DFT results

## beta-KSiH<sub>3</sub>
r2SCANh results
mean energy to give off all its H2: 0.59 eV per molecule
mass that it can give off as H2: 4.31 %

## Lu(BH<sub>4</sub>)<sub>3</sub> (space group Fm-3c, cubic), species: H2, floor: H2 0.35
r2SCAN results
mean energy to give off all its H2: 0.41 eV per molecule
mass that it can give off as H2: 5.51 %

## LiAlH<sub>4</sub> (space group Pnc2, orthorhombic)
r2SCAN results
mean energy to give off all its H2: 0.49 eV per molecule
mass that it can give off as H2: 10.62 %

## VCrH<sub>4</sub> (space group P4/mmm, tetragonal)
r2SCAN results
mean energy to give off all its H2: 0.48 eV per molecule
mass that it can give off as H2: 3.77 %